cubic indium monophosphide [F-43m, no. 216], uniaxially strained by +1.5% along [110] | PET-MAD-S 1.6 (machine-learned potential) | strain energy per atom 1.213 meV/atom | longitudinal stress in uniaxial tension (+) or compression (−) 1.105 GPa
tetragonal Fe2Co3Cu3 [P-4m2, no. 115] | SevenNet-0 (machine-learned potential) | lowest zone-centre optic mode frequency (negative when imaginary) 97.95 cm-1